- Al2NP (space group P3m1), +2% biaxial strain in the (0001) plane, other dimensions held: AM05 lowest optical phonon at the zone centre (negative if imaginary) 147.3 cm⁻¹
- K2CdSe2O6 (space group R-3m), +1% biaxial strain in the (0001) plane: DFT-PBE lowest optical phonon at the zone centre (negative if imaginary) -36.14 cm⁻¹, mean electronic relative permittivity 3.145, long-wavelength refractive index (mean over directions) 1.773, birefringence (extraordinary less ordinary index) -0.222
- cubic CsHgCl3, uniaxially strained by +1.5% along [110], zero transverse strain: MACE-MPA-0 (machine-learned potential) lowest optical phonon at the zone centre (negative if imaginary) 32.59 cm⁻¹
- chalcopyrite AgInTe2: PET-OMat-S (machine-learned potential) lowest optical phonon at the zone centre (negative if imaginary) 28.18 cm⁻¹
- InGaN2 (space group P3m1): PBEsol+D3 lowest optical phonon at the zone centre (negative if imaginary) 101.0 cm⁻¹
- Hf2AgCd (space group P4mm), (001) in-plane biaxial strain of +3%, no out-of-plane cell relaxation: DFT-PBE (remark: doubtful: differences from other cells or methods may come from unequal k-meshes, smearings or other settings) lowest optical phonon at the zone centre (negative if imaginary) 72.94 cm⁻¹
- SbGa4As5 (space group I-4): DFT-PBEsol lowest optical phonon at the zone centre (negative if imaginary) 60.74 cm⁻¹
- Fe3Pd (space group P-3m1): EAM (force field) lowest optical phonon at the zone centre (negative if imaginary) 19.40 cm⁻¹
- Ga2AlAs3 (space group Imm2), (001) in-plane biaxial strain of +1.6%, no out-of-plane cell relaxation: GFN1-xTB (tight binding) lowest optical phonon at the zone centre (negative if imaginary) 63.76 cm⁻¹
- CsTlTiCl6 (space group P3m1): DFT-PBE lowest optical phonon at the zone centre (negative if imaginary) 16.48 cm⁻¹
- InAlSb2 (space group R3m): SevenNet-0+D3(BJ) (machine-learned potential) lowest optical phonon at the zone centre (negative if imaginary) 45.06 cm⁻¹
- WTaAl10 (space group P312): SevenNet-l3i5 (machine-learned potential) lowest optical phonon at the zone centre (negative if imaginary) 75.20 cm⁻¹
- In4SeS3 (space group Pm): PET-OMat-S (machine-learned potential) (remark: doubtful: it relaxed to a cell whose proportions differ from the given one's by over 8%) lowest optical phonon at the zone centre (negative if imaginary) 39.80 cm⁻¹
- Fe2PtPd3Ni2 (space group Amm2): EAM (force field) lowest optical phonon at the zone centre (negative if imaginary) 74.66 cm⁻¹
- GeSe, 2D sheet, biaxial in-plane strain ε = +0.75%: PET-OMat-S (machine-learned potential) (remark: doubtful: it relaxed to a cell whose proportions differ from the given one's by over 8%) lowest optical phonon at the zone centre (negative if imaginary) 22.69 cm⁻¹
- BiSbSeTe2, 2D sheet: DFT-PBEsol lowest optical phonon at the zone centre (negative if imaginary) 44.38 cm⁻¹